Simulation summary

At the r2SCAN level, KBaYWO6 (F-43m) shows a formation energy of -3.00 eV per atom.